Simulation summary

When the hydrogen interstitial complexed with an aluminum-for-lanthanum substitution in hexagonal lanthana (charge 0, spin 1/2, about C1 symmetry, nucleus: La with 7 O at 2.33 to 2.80 Å and 1 H at 2.69 Å, with the most spin) is calculated with PBEsol on HSE06 geometries (remark: this charge is never the stable one; the cell is far too small for this state; the isotropic part lacks core polarization), the isotropic ¹³⁹La hyperfine coupling a is 56.1 MHz and the axial ¹³⁹La hyperfine coupling b (A∥ = a + 2b) is 10.3 MHz.